First-principles data

formula & space group & method & remark & bulk modulus B [GPa] & experiment \\
\hline
NbZrGe$_2$O$_8$ & #119 & MACE-MPA-0 (machine-learned potential) & - & 186 & - \\
HfNiPb & F-43m & PBEsol & doubtful & 131 & - \\
NiPt$_3$Si$_4$ & #107 & MACE-MPA-0 (machine-learned potential) & - & 195 & - \\
Zr$_3$PtSi$_4$ & #6 & SevenNet-0 (machine-learned potential) & - & 123 & - \\
Pb$_2$SiC & #8 & MACE-MPA-0 (machine-learned potential) & - & 32 & - \\
GaAlSbBi & #156 & PBE & - & 41 & - \\
InSb & - & PET-OMat-S (machine-learned potential) & - & 38 & bulk modulus = 46.6 GPa (293 K) \\
Li$_2$SbNbO$_6$ & #148 & MACE-MPA-0 (machine-learned potential) & - & 132 & - \\
zinc blende SnC & - & PBE & - & 112 & - \\
rock-salt PbTe & Fm-3m & PBEsol & - & 45 & bulk modulus = 38.9 GPa (NaCl-type, 298 K, X-ray diffraction) \\
PbSi$_4$C$_5$ & #160 & SevenNet-l3i5 (machine-learned potential) & - & 192 & - \\
NbW$_3$Si$_4$ & #25 & PET-OMAD-S (machine-learned potential) & - & 195 & - \\